First-principles data

| Compound | Symmetry | Case | Method | Remark | Result |
|---|---|---|---|---|---|
| (11-20)-oriented rhombohedral YLiNCl surface | R3m, no. 160 | 3.5 Å thick | HSE06@PBE | - | ionization potential 4.4 eV |
| trigonal PtWS3Te | P3m1, no. 156 | neutral sulfur on the platinum site, vs. pure elements, 24 atoms/cell | PET-MAD-S 1.6 (machine-learned potential) | doubtful: it includes the strain energy of another functional's geometry | formation energy 1.7 eV |
| L11 CuPt | R-3m, no. 166 | neutral copper vacancy, Pt-rich limit, 32-atom supercell | PBE | - | formation energy 0.8 eV |
| monoclinic Al3Ga2In3P3N5 | Cm, no. 8 | - | vdW-DF | - | volume 17 Å³ per atom |
| tetragonal Cs2BrI | P4/mmm, no. 123 | - | PBEsol | - | lowest optical phonon at the zone centre (negative if imaginary) 38.28 cm⁻¹ |
| 4H-SiC | - | nitrogen replacing carbon (site 2 of 2), N doping level: 6.25% | PBE | doubtful | net spin moment of the cell 0.187 μB; largest spin moment on one atom 0.012 μB |
| (001)-oriented cubic CrSi surface | P213, no. 198 | 9.1 Å thick | PBE | doubtful: it includes the strain energy of another functional's geometry | surface energy 2.2 J/m² |
| (010)-oriented orthorhombic TiZrSi2 surface | Pmc21, no. 26 | 15.4 Å thick | LDA | doubtful: it includes the strain energy of another functional's geometry | surface energy 2.8 J/m² |
| tetragonal Ca2SrF6 | I4/mmm, no. 139 | neutral strontium vacancy, 36 atoms per supercell | r2SCAN | - | mean outward shift of the defect site's first shell of neighbours 0.091 Å; largest shift of a host atom 0.108 Å |
| Ta2WMo3 | Amm2 | - | EAM (force field) | - | volume 16 Å³ per atom |
| (001)-oriented B20 OsSi surface | - | 12.0 Å thick | PBE | - | surface energy 2.7 J/m² |
| monoclinic NiRuGeSi | P21, no. 4 | - | r2SCAN | - | calculated gap between filled and empty levels 0.000 eV |